| Compound | Space group | Case | Theory | Remark | Result | measured |
|---|---|---|---|---|---|---|
| N1 Ni1 Ti5 | P4/nmm | - | r²SCAN | - | E_form -0.7 eV atom⁻¹ | - |
| Cs3 In1 Mg1 Sn3 | P2_1/m | - | HSE | - | calculated minimum vertical gap between the valence and conduction bands 1.09 eV; calculated band gap including spin-orbit coupling 0.78 eV | - |
| Fe1 Ge1 Hf1 | P-62m | - | r²SCAN | - | mean atomic volume 16 Å³ per atom | - |
| Br16 Cd9 | R-3 | - | r2SCAN+rVV10 | - | E_form -0.9 eV atom⁻¹ | - |
| C2 Ga1 Mo3 | P6_3/mmc | ISPIN = 1 | r²SCAN | - | E_form -0.1 eV atom⁻¹ | - |
| Fe1 Hf6 Sb2 | P-62m | - | r²SCAN | - | maximum local magnetic moment 1.61 μ_B; saturation magnetization 0.00 T; absolute value of the spin polarization at EF 0.00 %; FM stabilisation energy against the most favourable competing order -4 meV per magnetic atom | - |
| Cr1 O5 Ru1 | P1 | - | r2SCAN+rVV10 | - | volumetric mass density 3.97 g/cm^3; energy relative to competing phases 52 meV per atom; atomisation energy per atom 4.98 eV atom⁻¹ | - |
| V2O3 | Fddd | - | r²SCAN | - | bulk modulus B0 147 GPa | V2O3 (karelianite, R-3c): bulk modulus 171 GPa (isothermal, pressure derivative assumed 4, high-pressure XRD) |
| As1 Ca1 Mn1 O5 | C2/c | - | HSE | - | calculated bandgap 3.2 eV | - |
| ScGaSiO5 | P-1 | - | r²SCAN | - | mean atomic volume 11 Å³ per atom | - |
| Cu2 Ho2 O5 | Pna2_1 | - | r²SCAN | 4f moments left out | maximum local magnetic moment 0.64 μ_B; saturation magnetization 0.00 T; FM stabilisation energy against the most favourable competing order -1 meV per magnetic atom | - |
| Sr3LaScN4 | P21/c | - | r²SCAN | - | E_form -1.0 eV atom⁻¹ | - |
| Fe2 Li1 Rh4 Sn3 Ti2 | I4/mmm | - | r²SCAN | - | E_form -0.5 eV atom⁻¹ | - |
| Cs5CI4 | P-1 | - | r²SCAN | - | mean atomic volume 48 Å³ per atom | - |
| N5 Ti3 Y1 | P6_3/mmc | - | r²SCAN | - | mean atomic volume 11 Å³ per atom | - |
| Co1 Ga3 Li2 Ni6 | I4/mmm | - | r²SCAN | - | volumetric mass density 7.78 g/cm^3; energy relative to competing phases 24 meV per atom; atomisation energy per atom 3.96 eV atom⁻¹; D(EF) 0.47 per eV per atom | - |